## Au overlayer on Ir(111) (+1% applied strain)
VASP (RPBE) results
d-band center: -3.40 eV
lowest energy of exchange with the subsurface layer: 1.46 eV
η_ORR: 0.789 V
dissolution potential: 1.60 V

## −1% strained Pd3Au/Ir(111) surface
RPBE results
d-band center: -2.30 eV
lowest energy of exchange with the subsurface layer: 1.05 eV
height of OH above the scaling line: 0.12 eV

## Pt/Pd(111) at −1.5% strain
RPBE results
d-band center: -2.08 eV
lowest energy of exchange with the subsurface layer: -0.01 eV
height of OH above the scaling line: 0.26 eV

## +2% strained Rh3Ru/Ir/Ru(0001) surface
Our DFT code (PBE) results
d-band center: -1.91 eV
lowest energy of exchange with the subsurface layer: -0.34 eV
height of OH above the scaling line: -0.03 eV
η_ORR: 1.67 V

## Pd3Au-coated palladium (111) at 60 °C under a strain of +0.7%
VASP (RPBE) results
d-band center: -1.48 eV
lowest energy of exchange with the subsurface layer: 0.36 eV
CO adsorption energy E_ads: -1.62 eV
fractional surface coverage (θ) of CO: 0.50 ML

## Pt/Re/Ru(0001) at −2% strain, 220 °C
Our DFT code (PBE) results
d-band center: -3.11 eV
lowest energy of exchange with the subsurface layer: 0.83 eV
CO adsorption energy E_ads: -1.21 eV
adsorbate–substrate stretch frequency of on-top CO: 473 cm-1
C–O stretching frequency of atop CO: 2065 cm-1

## stack of Pt3Sn on rhenium on palladium (111) at 150 °C under a strain of +0.8%
VASP (RPBE) results
d-band center: -2.69 eV
lowest energy of exchange with the subsurface layer: 0.42 eV
CO adsorption energy E_ads: -0.811 eV
adsorbate–substrate stretch frequency of on-top CO: 427 cm-1
C–O stretching frequency of atop CO: 2054 cm-1

## Rh(111) at +2% strain
Our DFT code (PBE) results
d-band center: -1.90 eV
lowest energy of exchange with the subsurface layer: 0.00 eV
height of OH above the scaling line: -0.04 eV
η_ORR: 1.38 V

## Pd/Ag(111) surface (T = 150 °C)
Our DFT code (PBE) results
d-band center: -1.62 eV
lowest energy of exchange with the subsurface layer: -0.39 eV
adsorbate–substrate stretch frequency of on-top CO: 426 cm-1
C–O stretching frequency of atop CO: 2052 cm-1

## Au/Pt(111)
VASP (RPBE) results
d-band center: -3.12 eV
lowest energy of exchange with the subsurface layer: 0.18 eV
height of OH above the scaling line: 0.14 eV
η_ORR: 0.858 V

## Pt3Pd-coated iridium (111) at 50 °C under a strain of +0.8%
VASP (RPBE) results
d-band center: -2.31 eV
lowest energy of exchange with the subsurface layer: 0.46 eV
adsorbate–substrate stretch frequency of on-top CO: 481 cm-1
desorption temperature T_des: 338 K
fractional surface coverage (θ) of CO: 0.38 ML

## +2% strained Ir3Rh/Ir(111) surface
Our DFT code (PBE) results
d-band center: -2.24 eV
lowest energy of exchange with the subsurface layer: -0.03 eV
height of OH above the scaling line: -0.03 eV
η_ORR: 1.29 V
overpotential for the hydrogen evolution reaction: 0.41 V

## Pt/Rh/Pt(111) near-surface alloy strained by −1.3% and held at 150 °C
Our DFT code (PBE) results
d-band center: -2.48 eV
lowest energy of exchange with the subsurface layer: 0.32 eV
adsorbate–substrate stretch frequency of on-top CO: 494 cm-1
desorption temperature T_des: 430 K
fractional surface coverage (θ) of CO: 0.51 ML

## +2% strained Rh/Ru/Ir(111) at 50 °C
RPBE results
d-band center: -1.70 eV
lowest energy of exchange with the subsurface layer: 0.46 eV
CO adsorption energy E_ads: -1.56 eV

## Pt/Ir(111) surface (T = 200 °C)
VASP (RPBE) results
d-band center: -2.41 eV
lowest energy of exchange with the subsurface layer: 0.46 eV
adsorbate–substrate stretch frequency of on-top CO: 493 cm-1
desorption temperature T_des: 310 K
fractional surface coverage (θ) of CO: 0.11 ML

## layer of gold on the (111) face of silver
Our DFT code (PBE) results
d-band center: -3.49 eV
lowest energy of exchange with the subsurface layer: -0.04 eV
height of OH above the scaling line: 0.10 eV
η_ORR: 0.734 V

## Pd/Ru(0001), 200 °C
Our DFT code (PBE) results
d-band center: -2.34 eV
lowest energy of exchange with the subsurface layer: 1.00 eV
adsorbate–substrate stretch frequency of on-top CO: 440 cm-1
desorption temperature T_des: 435 K

## −1.5% strained Pd3Rh/Pt(111) surface
Our DFT code (PBE) results
d-band center: -2.00 eV

## layer of copper on the (111) face of iridium
VASP (RPBE) results
d-band center: -2.10 eV
lowest energy of exchange with the subsurface layer: 0.69 eV
η_ORR: 1.63 V
overpotential for the hydrogen evolution reaction: 0.00 V

## stack of Pt3Sn on osmium on platinum (111) at 160 °C under a strain of +1.8%
Our DFT code (PBE) results
d-band center: -2.81 eV
lowest energy of exchange with the subsurface layer: 0.68 eV
CO adsorption energy E_ads: -1.26 eV
adsorbate–substrate stretch frequency of on-top CO: 457 cm-1

## Pt3Sn on Pt(111) at 100 °C
VASP (RPBE) results
d-band center: -2.09 eV
lowest energy of exchange with the subsurface layer: 0.31 eV
adsorbate–substrate stretch frequency of on-top CO: 492 cm-1
desorption temperature T_des: 347 K
fractional surface coverage (θ) of CO: 0.28 ML

## Ag3Pd on Ag(111) at 40 °C
RPBE results
d-band center: -3.73 eV
lowest energy of exchange with the subsurface layer: -0.19 eV
CO adsorption energy E_ads: -0.948 eV

## +2% strained Pt/Ni/Rh(111)
Our DFT code (PBE) results
d-band center: -2.50 eV
lowest energy of exchange with the subsurface layer: 0.57 eV
height of OH above the scaling line: 0.36 eV
η_ORR: 0.419 V
overpotential for the hydrogen evolution reaction: 0.04 V

## Ir-covered Rh(111) under a strain of +1.4% at 100 °C
RPBE results
d-band center: -2.05 eV
lowest energy of exchange with the subsurface layer: -0.13 eV
CO adsorption energy E_ads: -1.77 eV